Calculated properties

Calculations on Bi_6 cluster on the clean RuO2(110) surface (energetically best mounded or standing shape) with DFT (PBEsol) (remark: the slab's magnetism may be an artefact) yield a minimum intra-cluster Bi-Bi bond length of 2.98 Å, a nearest-neighbour distance to surface O of 2.15 Å, a total Bader charge of the cluster of 2.51 e, a net Hirshfeld spin moment of the cluster of 0.0 Bohr magnetons and an adhesion energy from a single-point free-cluster reference at the supported geometry (positive if bound) of 7.50 eV.